Computed values

Q: What does HSE06 on r2SCAN+rVV10 geometries give for the (31-40)-oriented 180° domain wall in GaN with the wurtzite structure (kinked IDB*, kink spacing 3½ cells, migrating by kink motion, +4% biaxial strain perpendicular to the polar axis) (remark: not checked against measurements; small changes of the gap are unreliable)?
A: The calculated VBM–CBM gap (of a single domain, on the supercell's k-mesh) is 2.65 eV, the calculated VBM–CBM gap (with the walls, on the supercell's k-mesh) is 2.62 eV, the upward shift of the valence band top from its single-domain position is 0.03 eV and the ΔE_CBM (vs. single domain) is 0.00 eV.

Q: What does ωB97M-V//ωB97X-D3(BJ) give for gaseous FeCp(NH2)⁺ (cation of: amido(cyclopentadienyl)iron) (remark: a structure keeps a stray imaginary mode)?
A: The multiplicity of the most stable spin state is 4.

Task: estimate the RPBE//rev-vdW-DF2 result for the surface reaction SiH4(ads) + Br(ads) → SiH3(ads) + HBr(ads) on Mo(110) bearing 6.2 preadsorbed Br per nm² (simulation cell of 1.12 nm² in the surface plane) (remark: not checked against measurements; an adsorbed state may be short-lived; it may split as it lands).
Answer: reaction energy E_rxn, non-interacting separate adsorbates 1.27 eV

Task: estimate the r²SCAN result for an In atom (with a share of the trapped electrons; neighbours O at 2.06, 2.18 and 2.19 Å; nearest metal Zn at 2.63 Å; 1.86 Å from the defect) at an O vacancy (charge 0; the missing O was bonded to 1 In and 3 Zn; nearest metals Zn at 1.8 Å, In at 1.9 Å, Zn at 2.3 Å and Zn at 2.7 Å) in low-density amorphous structure of InGaZnO4 at 5.24 grams per cubic centimetre (remark: not checked against measurements; a learned potential made the glass; with the core hole its sign may differ).
Answer: initial-state In 1s core-level shift (CLS) from the mean In binding energy in the defect-free film -0.09 eV and initial-state contribution to the In 1s binding energy shift, referenced to the same atom with no defect present 0.10 eV

Task: estimate the r2SCAN-D4//ωB97X-D3(BJ) result for dissociative electron attachment to gas-phase InFBr2 yielding Br⁻ and InFBr (remark: not checked against measurements).
Answer: thermodynamic energy threshold E_thr at 0 K -0.22 eV

Task: estimate the r²SCAN result for Er replacing C in 4H-SiC (4H polytype, quasi-cubic (k) C site, charge +3, Er relaxed off the site, like an interstitial beside a vacancy).
Answer: erbium–silicon separation for the 3rd to 4th closest Si atoms in the combined coordination environment of Er and its starting site 2.74 Å and stretching constant k(Er–Si) for the 3rd–4th nearest Si among atoms neighboring Er or its starting site 6.2 eV/Å²

Task: estimate the ωB97M-V//ωB97X-D3(BJ) result for the gas-phase Cl-loss channel [CuCl(OH)]⁺ → [Cu(OH)]⁺ + Cl (remark: not checked against measurements; unsure, as CCSD(T) disagrees; a ground state's spin is unsure).
Answer: 0 K dissociation energy 1.60 eV

Q: What does r2SCAN ΔSCF on r2SCAN+rVV10 geometries give for a C atom (bonded to H and 2 C, and to O of the surface) of intact adsorbed benzaldehyde on (2×2)-O/Ru(0001) (0.25 ML, hcp hollow) (surface coverage 0.99 nm⁻²) (remark: its lab check passed, but had no case like this; a bond of the surface opens)?
A: The C 1s BE (vs. EF, one-point calibration to experiment) is 285.82 eV.

Task: estimate the r2SCAN+rVV10 result for one W atom on free-standing graphene with a single C vacancy (where it lands).
Answer: Bader charge of W 1.29 e, atomic moment of tungsten by Hirshfeld analysis 1.53 μB, net magnetic moment (spin) 2 μB and minimum W–C distance 1.93 Å

Q: What does r2SCAN-D4//ωB97X-D3(BJ) give for Cl⁻ formation from gaseous ZrCl4(OH2) by electron-induced ion-pair dissociation, leaving ZrCl3(OH2)⁺ (remark: not checked against measurements)?
A: The thermodynamic energy threshold E_thr at 0 K is 7.60 eV.

Task: estimate the ωB97M-V/SMD//B3LYP-D4 result for the second transition state in the aqueous cleavage of the Si-O bond of Si(OCH3)2(CH2CH2CH3)-OCH3 by OH⁻ (3 further explicit waters, etchant at 1 mol/L, associative path; at this point: Si-O breaks and H transfer).
Answer: Wiberg bond index of the Si–O bond to the leaving group 0.19, intrinsic atomic orbital partial charge on the central silicon atom 1.75 e and IAO atomic charge on the departing O atom -0.73 e

Task: estimate the PBEsol on r2SCAN+rVV10 geometries result for a rutile TiO2 supercell (8 formula units) containing 1 oxygen vacancy and 2 Gd substituting for Ti (lowest in energy of the arrangements tried, relaxed to σij = 0, C2 space group, indexed on the ideal rutile cell with a ≤ b) (remark: not checked against measurements).
Answer: site-averaged aa component of the Ti Born effective charge tensor 5.13 e, avg. Ti Born effective charge (BEC, bb component) 5.13 e, Born effective charge along c averaged over all Ti ions 5.89 e, site-averaged aa component of the Gd Born effective charge tensor 4.11 e, avg. Gd Born effective charge (BEC, bb component) 4.11 e and Born effective charge along c averaged over all Gd ions 4.86 e

Q: What does HSE06 ΔSCF give for an O atom (bonded to 1 H at 0.98 Å and 2 Al at 1.76 to 1.92 Å; bonded to the added H; 5.6 Å into the amorphous Al2O3 from the interface) at interstitial H (charge +1; 5.1 Å into the amorphous Al2O3 from the interface) in a stack of Al2O3 on SiO2 (both amorphous) (remark: atoms' shifts narrowly missed their lab check; one small model of the interface; includes a wider rearrangement of the stack)?
A: The XPS binding-energy shift of O 1s from the same atom's defect-free value is 2.47 eV.

Task: estimate the r2SCAN on r2SCAN+rVV10 geometries result for a C atom (in a molecule with no bond to the surface; bonded to 3 H and C; one of 6 alike) of intact adsorbed SiH2(NHtBu)2 on low-cristobalite SiO2 (101) facet terminated by single silanols at 4.9/nm² (surface coverage 0.61 nm⁻²).
Answer: Bader charge on C in the ground state -0.03 e, Bader charge on C in the core-hole state, including the charge of the hole -1.09 e, adsorbate Bader electron gain in the core-hole state (overstates charge transfer) 0.05 and CLS_max − CLS_min for C 1s over like atoms (initial state) 0.16 eV

Task: estimate the LDA on PBEsol geometries result for amorphous CaSi (melt-quenched) (remark: a learned potential made the glass).
Answer: total DOS per atom at the Fermi energy 0.33 states/(eV atom) and energy above the Cmcm crystal 0.213 eV/atom

Q: What does rev-vdW-DF2 give for AlHCl/W(110)?
A: The Bader charge on the adsorbate (net) is 0.13 e, the ΔΦ upon adsorption (1 adsorbate per 1.14 nm²) is 0.40 eV and the maximum harmonic vibrational wavenumber of the adsorbate is 1568 cm-1.

Task: estimate the transition-state theory on PBE0-D3(BJ) result for the gas-phase reaction MgH2 + NH3 → MgH(NH2) + H2 (remark: not checked against measurements; the barrier from the reactants' complex may be much higher).
Answer: log10(k_obs/s⁻¹) under pseudo-first-order conditions, 100 Pa co-reactant, 200 °C 3.8, log10(k_obs/s⁻¹) under pseudo-first-order conditions, 100 Pa co-reactant, 300 °C 3.9 and log10(k_obs/s⁻¹) under pseudo-first-order conditions, 100 Pa co-reactant, 400 °C 4.0

Task: estimate the r²SCAN result for F_O in amorphous In-Ga-Zn-O (In:Ga:Zn = 3:1:2) (charge -1, as a fluoride ion, with two electrons trapped near it, with F bonded to Zn at 2.03 Å, In at 2.21 Å, In at 2.50 Å) (remark: a learned potential made the glass; in a larger cell the conduction band may take its electrons).
Answer: harmonic wavenumber of the highest localised defect vibration (host immobilised) 359 cm-1 and AIM charge q(F) of that atom -0.81 e

Q: What does transition-state theory on r2SCAN+rVV10 give for a single Al atom adsorbed on Ag(111) (remark: this method missed its lab check on barriers; only a scale, as the barrier is under 3 kT)?
A: The site-to-site jump frequency per path along the easiest direction at 25 °C is 2e+11 s⁻¹, the site-to-site jump frequency per path along the easiest direction at 100 °C is 3.4e+11 s⁻¹, the site-to-site jump frequency per path along the easiest direction at 250 °C is 6e+11 s⁻¹ and the site-to-site jump frequency per path along the easiest direction at 400 °C is 8.3e+11 s⁻¹.

Q: What does B2GP-PLYP-D3(BJ)//ωB97X-D3(BJ) give for the gas-phase dissociative electron attachment e⁻ + PGMEA → CH3OCH2CH(O)CH3 + CH3CO⁻ (parent molecule: 1-methoxy-2-propyl acetate) (remark: not checked against measurements)?
A: The thermodynamic energy threshold E_thr at 0 K is 3.93 eV.

Q: What does PBEsol ΔSCF on HSE06 geometries give for a Hf atom (bonded to 7 O at 2.00 to 2.56 Å; 2.0 Å into the amorphous Hf0.5Zr0.5O2 from the SiO2/Hf0.5Zr0.5O2 interface nearest the channel's lower face) in a stack of Hf0.5Zr0.5O2/SiO2 on Si(001) (remark: atoms' shifts narrowly missed their lab check; one small model of the interface; a final state kept from drawing electrons into an empty level; the frozen core made Hf's shifts 21% too large in test molecules)?
A: The ΔEB(Hf 4f) referenced to the average line position inside the a-Hf0.5Zr0.5O2 layer is -0.07 eV, the initial-state Hf 4f core-level shift with respect to the average line position inside the a-Hf0.5Zr0.5O2 is -0.14 eV and the screening contribution to the Hf 4f binding energy shift relative to the average in the amorphous Hf0.5Zr0.5O2 interior is 0.07 eV.

Q: What does LDA on r2SCAN+rVV10 geometries give for a short-circuited Cu(001)/Hf0.5Zr0.5O2(001)/Cu(001) capacitor with the film in the ferroelectric Pca2_1 phase (8-cation-plane slab with ordered cations, fcc Cu epitaxially strained to the slab, atomically abrupt contacts, no domain walls, zero of polarization at cubic fluorite) (remark: the same calculation in r2SCAN+rVV10 missed its lab check; includes any change in the interface's bonding)?
A: The electron barrier with polarization pointing away from the electrode minus that with it pointing toward the electrode is -0.04 eV.

Task: estimate the HSE06 on r2SCAN+rVV10 geometries result for a freestanding (-101)-oriented monoclinic HfO2 (P21/c) thin film with a thickness of 5 cation layers (clean slab) (remark: not checked against measurements; the k-mesh can miss a band edge).
Answer: mean electron affinity χ of the two faces, referenced to the bulk conduction band minimum 2.18 eV

Q: What does GGA-PBEsol give for an Ir interstitial (Ir_i) in iridium silicide IrSi in No. 62 (remark: the same calculation in r2SCAN missed its lab check on diffusion in compounds; the perfect crystal would probably distort at 0 K; the crystal distorts easily, so it may depend on the cell)?
A: The activation energy for migration along [010] is 1.78 eV.